Compound  Space group  Case  Theory  Remark  Result
*Si₂H₆ + *I → *SiH₃SiH₂ + *HI on the mixed Si/Ti-terminated Ti₅Si₃(0001) surface  -  -  rev-vdW-DF2  not checked against measurements; the program warned about an electronic state  reaction energy (each species adsorbed separately) 2.01 eV
zirconium nitride  Fm3̄m  K diffusing by the vacancy mechanism, Zr-site substitutional–vacancy pair, vacancy also on the Zr site  optB86b-vdW on r²SCAN geometries  the same calculation in r2SCAN missed its lab check  activation energy of diffusion at a fixed vacancy concentration 4.14 eV